Calculated properties

[DFT (PBEsol)] (110) inverse Heusler Mn₂RuSi surface in F4̄3m, 8.1 Å thick film (remark: doubtful): density of states within about 0.2 eV of the Fermi level = 0.901 states/eV per atom, spin polarisation near the Fermi level = 18.36 %, largest spin moment on one atom = 2.667 μB
[optB88-vdW] (0001) dhcp palladium surface in P6₃/mmc, 15.8 Å thick film: density of states within about 0.2 eV of the Fermi level = 2.340 states/eV per atom
[r2SCAN+D4] (311) magnesium surface in Fm3̄m, 5.4 Å thick film (remark: doubtful): density of states within about 0.2 eV of the Fermi level = 0.679 states/eV per atom
[r2SCAN meta-GGA] (010) CoNiB surface in Ima2, 4.9 Å thick film: density of states within about 0.2 eV of the Fermi level = 0.655 states/eV per atom, spin polarisation near the Fermi level = -30.84 %, largest spin moment on one atom = 1.634 μB